Calculated properties

compound	symmetry	case	method	computed energy gap [eV]
Li2F	P-3m1	+1.6% uniaxial strain along [11-20]	SCAN	0.00